Relaxed structures from a DFT study of C2H4 adsorbed on Ir(111) precovered with 5.8 N per nm²

They can include metastable forms and reference structures, such as a clean host or a free molecule. Learned potentials proposed many of the starting structures, and made any amorphous part.

A slab (C2H4Ir96N6), relaxed in rev-vdW-DF2 with the first 64 atoms held:
108
Lattice="10.9144 0 0 -5.4572 9.4522 0 0 0 27.5" pbc="T T F"
Ir 1.364 0.788 6
Ir 4.093 0.788 6
Ir 6.822 0.788 6
Ir 9.55 0.788 6
Ir 0 3.151 6
Ir 2.729 3.151 6
Ir 5.457 3.151 6
Ir 8.186 3.151 6
Ir -1.364 5.514 6
Ir 1.364 5.514 6
Ir 4.093 5.514 6
Ir 6.822 5.514 6
Ir -2.729 7.877 6
Ir 0 7.877 6
Ir 2.729 7.877 6
Ir 5.457 7.877 6
Ir 0 0 8.228
Ir 2.729 0 8.228
Ir 5.457 0 8.228
Ir 8.186 0 8.228
Ir -1.364 2.363 8.228
Ir 1.364 2.363 8.228
Ir 4.093 2.363 8.228
Ir 6.822 2.363 8.228
Ir -2.729 4.726 8.228
Ir 0 4.726 8.228
Ir 2.729 4.726 8.228
Ir 5.457 4.726 8.228
Ir -4.093 7.089 8.228
Ir -1.364 7.089 8.228
Ir 1.364 7.089 8.228
Ir 4.093 7.089 8.228
Ir 0 1.575 10.456
Ir 2.729 1.575 10.456
Ir 5.457 1.575 10.456
Ir 8.186 1.575 10.456
Ir -1.364 3.938 10.456
Ir 1.364 3.938 10.456
Ir 4.093 3.938 10.456
Ir 6.822 3.938 10.456
Ir -2.729 6.301 10.456
Ir 0 6.301 10.456
Ir 2.729 6.301 10.456
Ir 5.457 6.301 10.456
Ir -4.093 8.665 10.456
Ir -1.364 8.665 10.456
Ir 1.364 8.665 10.456
Ir 4.093 8.665 10.456
Ir 1.364 0.788 12.684
Ir 4.093 0.788 12.684
Ir 6.822 0.788 12.684
Ir 9.55 0.788 12.684
Ir 0 3.151 12.684
Ir 2.729 3.151 12.684
Ir 5.457 3.151 12.684
Ir 8.186 3.151 12.684
Ir -1.364 5.514 12.684
Ir 1.364 5.514 12.684
Ir 4.093 5.514 12.684
Ir 6.822 5.514 12.684
Ir -2.729 7.877 12.684
Ir 0 7.877 12.684
Ir 2.729 7.877 12.684
Ir 5.457 7.877 12.684
Ir 5.464 0 14.845
Ir 1.365 2.355 14.84
Ir 5.466 4.726 14.839
Ir 8.186 4.719 14.847
Ir 1.365 7.093 14.841
Ir -0.001 0.005 14.851
Ir 2.724 0.003 14.902
Ir 4.105 2.364 14.912
Ir 0.001 4.716 14.913
Ir 2.733 4.723 14.906
Ir -1.349 7.091 14.906
Ir 4.093 7.093 14.905
Ir 6.825 7.077 14.906
Ir 8.184 0.006 14.952
Ir 9.547 2.349 14.958
Ir 6.836 2.362 14.952
Ir 2.765 1.592 17.137
Ir 5.454 1.576 17.116
Ir -1.334 3.935 17.128
Ir 1.386 3.939 17.138
Ir 4.099 3.931 17.141
Ir 0.019 6.26 17.149
Ir 2.748 6.286 17.135
Ir 5.44 6.301 17.138
Ir -2.67 6.355 17.147
Ir 4.105 8.632 17.119
Ir -0.011 1.588 17.227
Ir 6.836 3.915 17.196
Ir -4.046 8.591 17.153
Ir -1.42 8.663 17.156
Ir 1.391 8.666 17.197
Ir 8.192 1.556 17.452
N 5.371 0.037 18.307
N 1.46 2.399 18.322
N -2.63 4.799 18.3
N 5.394 4.77 18.323
N 1.376 6.989 18.32
N 5.497 9.325 18.295
C 7.689 2.083 19.543
C 8.473 0.915 19.55
H 6.613 2.016 19.718
H 2.546 9.398 19.73
H 9.529 0.973 19.814
H 8.143 3.041 19.8

A slab (C2H4Ir96N6), relaxed in rev-vdW-DF2 with the first 64 atoms held:
108
Lattice="10.9144 0 0 -5.4572 9.4522 0 0 0 27.5" pbc="T T F"
Ir 1.364 0.788 6
Ir 4.093 0.788 6
Ir 6.822 0.788 6
Ir 9.55 0.788 6
Ir 0 3.151 6
Ir 2.729 3.151 6
Ir 5.457 3.151 6
Ir 8.186 3.151 6
Ir -1.364 5.514 6
Ir 1.364 5.514 6
Ir 4.093 5.514 6
Ir 6.822 5.514 6
Ir -2.729 7.877 6
Ir 0 7.877 6
Ir 2.729 7.877 6
Ir 5.457 7.877 6
Ir 0 0 8.228
Ir 2.729 0 8.228
Ir 5.457 0 8.228
Ir 8.186 0 8.228
Ir -1.364 2.363 8.228
Ir 1.364 2.363 8.228
Ir 4.093 2.363 8.228
Ir 6.822 2.363 8.228
Ir -2.729 4.726 8.228
Ir 0 4.726 8.228
Ir 2.729 4.726 8.228
Ir 5.457 4.726 8.228
Ir -4.093 7.089 8.228
Ir -1.364 7.089 8.228
Ir 1.364 7.089 8.228
Ir 4.093 7.089 8.228
Ir 0 1.575 10.456
Ir 2.729 1.575 10.456
Ir 5.457 1.575 10.456
Ir 8.186 1.575 10.456
Ir -1.364 3.938 10.456
Ir 1.364 3.938 10.456
Ir 4.093 3.938 10.456
Ir 6.822 3.938 10.456
Ir -2.729 6.301 10.456
Ir 0 6.301 10.456
Ir 2.729 6.301 10.456
Ir 5.457 6.301 10.456
Ir -4.093 8.665 10.456
Ir -1.364 8.665 10.456
Ir 1.364 8.665 10.456
Ir 4.093 8.665 10.456
Ir 1.364 0.788 12.684
Ir 4.093 0.788 12.684
Ir 6.822 0.788 12.684
Ir 9.55 0.788 12.684
Ir 0 3.151 12.684
Ir 2.729 3.151 12.684
Ir 5.457 3.151 12.684
Ir 8.186 3.151 12.684
Ir -1.364 5.514 12.684
Ir 1.364 5.514 12.684
Ir 4.093 5.514 12.684
Ir 6.822 5.514 12.684
Ir -2.729 7.877 12.684
Ir 0 7.877 12.684
Ir 2.729 7.877 12.684
Ir 5.457 7.877 12.684
Ir 10.908 -0.001 14.839
Ir 4.096 2.365 14.836
Ir -1.356 7.081 14.842
Ir 1.373 2.375 14.929
Ir 6.821 2.369 14.915
Ir 9.553 2.35 14.916
Ir -2.719 4.729 14.89
Ir -0.002 4.724 14.867
Ir 2.727 4.727 14.855
Ir 5.459 4.715 14.923
Ir 1.364 7.075 14.938
Ir 6.815 7.091 14.896
Ir 0.008 9.446 14.914
Ir 2.734 9.45 14.853
Ir -2.725 9.45 14.913
Ir 4.11 7.09 14.951
Ir 2.75 1.542 17.145
Ir 5.474 1.549 17.125
Ir 0.036 1.578 17.133
Ir -2.766 6.311 17.121
Ir 2.755 6.302 17.135
Ir -4.074 8.668 17.126
Ir -1.357 8.668 17.145
Ir 1.373 8.655 17.138
Ir 8.151 1.633 17.172
Ir -1.4 3.877 17.157
Ir 1.358 3.91 17.228
Ir 4.131 3.936 17.178
Ir 6.879 3.978 17.193
Ir 0.007 6.321 17.241
Ir 5.514 6.26 17.173
Ir 4.094 8.61 17.248
N 0.092 0.039 18.319
N 8.108 0.07 18.321
N 4.121 2.259 18.315
N -0.106 4.653 18.347
N 2.77 4.809 18.345
N -1.491 7.131 18.324
C 6.563 4.492 19.267
C 5.801 5.781 19.253
H 6.004 3.642 19.679
H 7.563 4.564 19.714
H 4.787 5.709 19.667
H 6.346 6.634 19.68

A slab (C2H4Ir96N6), relaxed in rev-vdW-DF2 with the first 64 atoms held:
108
Lattice="10.9144 0 0 -5.4572 9.4522 0 0 0 27.5" pbc="T T F"
Ir 1.364 0.788 6
Ir 4.093 0.788 6
Ir 6.822 0.788 6
Ir 9.55 0.788 6
Ir 0 3.151 6
Ir 2.729 3.151 6
Ir 5.457 3.151 6
Ir 8.186 3.151 6
Ir -1.364 5.514 6
Ir 1.364 5.514 6
Ir 4.093 5.514 6
Ir 6.822 5.514 6
Ir -2.729 7.877 6
Ir 0 7.877 6
Ir 2.729 7.877 6
Ir 5.457 7.877 6
Ir 0 0 8.228
Ir 2.729 0 8.228
Ir 5.457 0 8.228
Ir 8.186 0 8.228
Ir -1.364 2.363 8.228
Ir 1.364 2.363 8.228
Ir 4.093 2.363 8.228
Ir 6.822 2.363 8.228
Ir -2.729 4.726 8.228
Ir 0 4.726 8.228
Ir 2.729 4.726 8.228
Ir 5.457 4.726 8.228
Ir -4.093 7.089 8.228
Ir -1.364 7.089 8.228
Ir 1.364 7.089 8.228
Ir 4.093 7.089 8.228
Ir 0 1.575 10.456
Ir 2.729 1.575 10.456
Ir 5.457 1.575 10.456
Ir 8.186 1.575 10.456
Ir -1.364 3.938 10.456
Ir 1.364 3.938 10.456
Ir 4.093 3.938 10.456
Ir 6.822 3.938 10.456
Ir -2.729 6.301 10.456
Ir 0 6.301 10.456
Ir 2.729 6.301 10.456
Ir 5.457 6.301 10.456
Ir -4.093 8.665 10.456
Ir -1.364 8.665 10.456
Ir 1.364 8.665 10.456
Ir 4.093 8.665 10.456
Ir 1.364 0.788 12.684
Ir 4.093 0.788 12.684
Ir 6.822 0.788 12.684
Ir 9.55 0.788 12.684
Ir 0 3.151 12.684
Ir 2.729 3.151 12.684
Ir 5.457 3.151 12.684
Ir 8.186 3.151 12.684
Ir -1.364 5.514 12.684
Ir 1.364 5.514 12.684
Ir 4.093 5.514 12.684
Ir 6.822 5.514 12.684
Ir -2.729 7.877 12.684
Ir 0 7.877 12.684
Ir 2.729 7.877 12.684
Ir 5.457 7.877 12.684
Ir -1.355 2.365 14.82
Ir 5.45 4.73 14.844
Ir 4.095 7.079 14.849
Ir 4.094 2.349 14.905
Ir 1.363 2.377 14.927
Ir 6.826 2.366 14.902
Ir -2.726 4.723 14.903
Ir 0.017 4.712 14.923
Ir 2.733 4.727 14.919
Ir -4.088 7.086 14.945
Ir -1.362 7.093 14.87
Ir 1.358 7.087 14.9
Ir -2.726 9.449 14.861
Ir -0.007 9.445 14.857
Ir 2.739 9.448 14.911
Ir 5.46 9.445 14.914
Ir 0.013 1.555 17.131
Ir 5.507 1.587 17.136
Ir 8.193 1.564 17.133
Ir -1.353 3.929 17.125
Ir 4.101 3.877 17.128
Ir 6.846 3.928 17.135
Ir -2.709 6.242 17.144
Ir 0.041 6.241 17.148
Ir 2.682 6.313 17.145
Ir -4.106 8.682 17.144
Ir 1.408 8.681 17.138
Ir 2.705 1.621 17.151
Ir 5.499 6.317 17.232
Ir 4.105 8.662 17.151
Ir -1.345 8.654 17.293
Ir 1.448 3.977 17.411
N 2.594 0.098 18.346
N 9.558 2.345 18.281
N 5.461 4.612 18.312
N -1.343 6.9 18.341
N 3.995 7.118 18.326
N 5.622 0.088 18.35
C 2.187 3.893 19.507
C 0.799 4.134 19.52
H 2.562 2.895 19.738
H 2.884 4.709 19.706
H 0.427 5.138 19.738
H 0.11 3.323 19.756

A slab (C2H4Ir96N6), relaxed in rev-vdW-DF2 with the first 64 atoms held:
108
Lattice="10.9144 0 0 -5.4572 9.4522 0 0 0 27.5" pbc="T T F"
Ir 1.364 0.788 6
Ir 4.093 0.788 6
Ir 6.822 0.788 6
Ir 9.55 0.788 6
Ir 0 3.151 6
Ir 2.729 3.151 6
Ir 5.457 3.151 6
Ir 8.186 3.151 6
Ir -1.364 5.514 6
Ir 1.364 5.514 6
Ir 4.093 5.514 6
Ir 6.822 5.514 6
Ir -2.729 7.877 6
Ir 0 7.877 6
Ir 2.729 7.877 6
Ir 5.457 7.877 6
Ir 0 0 8.228
Ir 2.729 0 8.228
Ir 5.457 0 8.228
Ir 8.186 0 8.228
Ir -1.364 2.363 8.228
Ir 1.364 2.363 8.228
Ir 4.093 2.363 8.228
Ir 6.822 2.363 8.228
Ir -2.729 4.726 8.228
Ir 0 4.726 8.228
Ir 2.729 4.726 8.228
Ir 5.457 4.726 8.228
Ir -4.093 7.089 8.228
Ir -1.364 7.089 8.228
Ir 1.364 7.089 8.228
Ir 4.093 7.089 8.228
Ir 0 1.575 10.456
Ir 2.729 1.575 10.456
Ir 5.457 1.575 10.456
Ir 8.186 1.575 10.456
Ir -1.364 3.938 10.456
Ir 1.364 3.938 10.456
Ir 4.093 3.938 10.456
Ir 6.822 3.938 10.456
Ir -2.729 6.301 10.456
Ir 0 6.301 10.456
Ir 2.729 6.301 10.456
Ir 5.457 6.301 10.456
Ir -4.093 8.665 10.456
Ir -1.364 8.665 10.456
Ir 1.364 8.665 10.456
Ir 4.093 8.665 10.456
Ir 1.364 0.788 12.684
Ir 4.093 0.788 12.684
Ir 6.822 0.788 12.684
Ir 9.55 0.788 12.684
Ir 0 3.151 12.684
Ir 2.729 3.151 12.684
Ir 5.457 3.151 12.684
Ir 8.186 3.151 12.684
Ir -1.364 5.514 12.684
Ir 1.364 5.514 12.684
Ir 4.093 5.514 12.684
Ir 6.822 5.514 12.684
Ir -2.729 7.877 12.684
Ir 0 7.877 12.684
Ir 2.729 7.877 12.684
Ir 5.457 7.877 12.684
Ir 4.095 2.363 14.842
Ir 2.73 4.724 14.842
Ir -1.362 7.085 14.826
Ir 5.463 0.001 14.911
Ir 8.197 0.004 14.861
Ir 10.906 0.003 14.853
Ir 1.366 2.354 14.947
Ir 6.835 2.366 14.949
Ir 9.549 2.351 14.861
Ir 0 4.722 14.908
Ir 5.452 4.716 14.916
Ir 8.187 4.714 14.903
Ir 1.372 7.09 14.91
Ir 6.817 7.093 14.897
Ir -2.728 9.449 14.908
Ir 4.112 7.088 14.957
Ir 5.474 1.546 17.132
Ir -1.347 3.942 17.126
Ir 1.344 3.952 17.143
Ir -2.743 6.282 17.123
Ir 0.018 6.291 17.138
Ir 2.725 6.308 17.136
Ir -4.079 8.661 17.12
Ir -1.353 8.66 17.144
Ir 1.372 8.652 17.132
Ir 2.745 1.521 17.152
Ir 0.059 1.597 17.248
Ir 4.113 3.935 17.185
Ir 6.832 3.985 17.174
Ir 5.52 6.263 17.176
Ir 8.14 1.596 17.266
Ir 4.099 8.593 17.26
N 4.112 2.266 18.316
N 2.666 4.765 18.314
N -1.37 7.066 18.277
N -1.369 2.476 18.372
N -5.353 9.378 18.376
N 2.638 9.391 18.384
C 6.55 4.469 19.257
C 5.799 5.762 19.256
H 5.989 3.619 19.667
H 7.558 4.527 19.688
H 4.782 5.697 19.666
H 6.349 6.61 19.684
